First-principles data

Within DFT-r2SCAN, luzonite-type InGa3P4 is found to have a formation energy of -0.46 eV per atom. Within Boltzmann equation in r2SCAN+D3, trigonal ZrVCl6 (P-31c) (temperature: 300) is found to have a mean width of the phonons, as a share of their frequency, at 300 K by the Boltzmann equation in r2SCAN of 1.83 % and a share of the lattice thermal conductivity that is tunnelling between modes at 300 K by the Boltzmann equation in r2SCAN of 6.29 %. tetragonal CuMg2AlSe4 (I-4) was studied in DFT-HSE06, where its calculated least direct gap equals 2.68 eV, its density equals 3.92 g/cm³ and its energy above competing phases equals 12 meV/atom. cubic MoZn3(1 0 0) surface (Pm-3m) was studied in DFT-r2SCAN, where its surface energy equals 2.17 J/m².